DFT results

[DFT-r2SCAN] (10-11)-oriented rhombohedral Ba6O21TaTlZr6 surface in R-3: γ_surf = 1.5 J/m^2
[DFT-r2SCAN] rhombohedral Re3TiW6 in R-3m: heat of formation = -0.1 eV per atom
[DFT-r2SCAN] orthorhombic F2O12W5 in Cmmm: mean atomic volume = 14 A^3/atom
[DFT-HSE06] tetragonal Ga2Se5 in I4/m: net magnetization = 0.0 μB per atom
[r²SCAN+rVV10] orthorhombic CaGa2Li in Cmcm: red-green coordinate a* minus yellow-blue coordinate b* = -7.0
[r²SCAN, for the best-conducting or the mean polarisation] cubic Lu7SbSe7 in F-43m (remark: above a zero of ε1 at 1.80 eV that is too damped to count): ħω_p of the lowest plasmon (most conductive polarisation or polarisation average) = 17.67 eV
[r²SCAN with the gap of HSE06, with independent particles] orthorhombic AlGdO6W in Pna21: extinction coefficient k of the film at 193 nm = 1.21, n_film(193 nm) = 2.04
[r²SCAN+rVV10] LiY3MgAs4 in R3m, (0001) surface: γ_surf = 1.0 J/m^2
[DFT-r2SCAN] Be2GeO4 in R-3: α_V/3 at 300 K (r2SCAN, full QHA) = 3.0 ppm/°C, percentage of the positive CTE contribution offset by negative-Grüneisen modes at 300 K (r2SCAN) = 9 %
[DFT-r2SCAN] monoclinic Ag2As2FeMn3Ni3O24P4Pd in C2: computed E_gap = 0.7 eV
[DFT-r2SCAN] tetragonal AlC2CsN4 in P4122: heat of formation = -0.6 eV per atom
[DFT-r2SCAN] (001)-oriented orthorhombic Co2Fe4Se5Te surface in Pmm2: γ_surf = 0.0 J/m^2
[DFT-HSE06] tetragonal AgAlBeMgTe4 in I-4: mean atomic volume = 29 A^3/atom
[DFT-HSE06] tetragonal AuSe2Tl in I-42d: computed E_gap = 0.0 eV
[DFT-r2SCAN] (0001)-oriented trigonal CoMn3Ni2 surface in P-3m1: γ_surf = 2.6 J/m^2
[DFT-HSE06] monoclinic B2BaC8 in Cm, temperature: 300: average isotopically pure lattice thermal conductivity at 300 K (BTE, HSE06) = 68.83 W/m-K, proportion of heat-carrying phonon scattering due to 4-phonon interactions at 300 K (Peierls-Boltzmann equation, HSE06 hybrid functional) = 5.0 %, Λ at κ_cum/κ_L = 0.5 (HSE06 phonon BTE, 300 K) = 46.2 nm
[DFT-r2SCAN] tetragonal CoHSiSr in P4/nmm: energy relative to competing phases = 38 meV/atom, DOS at the Fermi level = 0.28 per eV per atom
[DFT-HSE06] Ag2CdO4 in I41/amd: lattice thermal conductivity along the most conductive direction at 300 K from the Boltzmann transport equation with HSE06 = 22.63 W/m-K
[DFT-HSE06] tetragonal ordered CdSe0.25S0.75 in P-4m2: computed E_gap = 1.9 eV
[DFT-r2SCAN] Zr5NCl3 in P-3m1: mass density = 5.12 g/cm³, energy relative to competing phases = 45 meV/atom, cohesive energy (E_coh) = 5.55 eV per atom, DOS at the Fermi level = 0.54 per eV per atom
[DFT-r2SCAN] (041)-oriented orthorhombic B4MgMn surface in Pbam: γ_surf = 2.2 J/m^2
[G₀W₀@r²SCAN] 4H-AlN: computed minimum direct band gap (G0W0+SOC) = 6.35 eV, computed offset of the smallest direct gap above the band gap in G0W0 with SOC = 0.24 eV
[DFT-HSE06] K2Cd2(SO4)3 in P213: high-frequency dielectric constant = 2.42, min ω_opt(Γ) = -36 cm^-1, maximum phonon frequency ω_max at Γ (with NAC) = 1247 cm^-1
[rev-vdW-DF2] triclinic Ge2Na6PdS8 in P-1: net magnetization = 0.0 μB per atom
[DFT-r2SCAN] tetragonal Ge2HgIn2Mg2P8Sn in P-4: bulk modulus B_0 = 69 GPa
[DFT-HSE06] monoclinic In2La4O9 in P21/c: computed E_gap = 4.0 eV
[DFT-r2SCAN] hexagonal COs7V2 in P-6m2: mean atomic volume = 13 A^3/atom
[Boltzmann equation in r²SCAN] rhombohedral Gd3Ge4NdO14 in R-3m, temperature: 300: r2SCAN Boltzmann-equation mean phonon linewidth relative to frequency at 300 K = 2.46 %, fraction of the phonon thermal conductivity carried by interband tunneling at 300 K (r2SCAN BTE) = 13.66 %
[DFT-r2SCAN] RuS2 in Pnnm: bulk modulus B_0 = 172 GPa
[DFT-HSE06] monoclinic Cl2MoO2 in Cc: computed E_gap = 3.3 eV
[DFT-r2SCAN] cubic PtSSi in P213: net magnetization = 0.0 μB per atom
[DFT-r2SCAN] AcCdPO in R-3m: mass density = 7.18 g/cm³, energy relative to competing phases = 91 meV/atom, cohesive energy (E_coh) = 4.60 eV per atom